crystal; system; method; remark; lower bound on log₁₀(r_TiSi2(001)/r_HfO2) at 150 °C; lower bound on log₁₀(r_TiSi2(001)/r_HfO2) at 250 °C; lower bound on log₁₀(r_TiSi2(001)/r_HfO2) at 350 °C; upper end of the estimated range of log10 of the TiSi2(001)-to-HfO2 uptake rate ratio at 150 °C; upper end of the estimated range of log10 of the TiSi2(001)-to-HfO2 uptake rate ratio at 250 °C; upper end of the estimated range of log10 of the TiSi2(001)-to-HfO2 uptake rate ratio at 350 °C
bare TiSi2(001) (C54 phase) vs OH-terminated amorphous HfO2 (6.7 groups/nm²); "initial uptake of tetrakis(dimethylamido)hafnium after the inhibitor butanethiol (100 Pa; a full layer wherever it stays), precursor at 10 Pa"; transition-state theory on optB88-vdW//r²SCAN+rVV10 (no better than guessing on published processes); "r2SCAN+rVV10 missed its lab check on sticking probabilities; first steps on ideal surfaces, not a film's selectivity; one patch of a glass that a learned potential made; the limits are for a further step that takes 1 s or no time; the slab has a lower form; this approach missed its lab check on selectivity; uptake on HfO2 may be too low; uptake on TiSi2(001) is rough"; -41.8; -35.9; -31.9; -38.5; -31.1; -26.0